Simulation summary

Within rev-vdW-DF2, MeSH adsorbed on Ru(0001), with a full layer of H in fcc hollows (0.99 intact molecules per nm²) is found to have a min. d(S–Ru), adsorbate S to surface Ru of 2.79 Å.